{"compound": "ordered Ge0.25Si0.75", "space_group": "P-4m2", "system": "Ti replacing Ge (Ti_Ge), ordered alloy", "method": "r²SCAN", "Δr(Ti) from the lattice site, q = 0 [Å]": 0.09}